First-principles data

IrCo3Si4 (space group R3), Au substituting for Ir, 1 in 4; DFT (r2SCAN); calculated HOMO-LUMO energy gap ΔEHL: 0.000 eV
chalcopyrite AlGaP2, neutral P_Ga center, 32-atom host supercell; DFT (r2SCAN); calculated HOMO-LUMO energy gap ΔEHL: 0.000 eV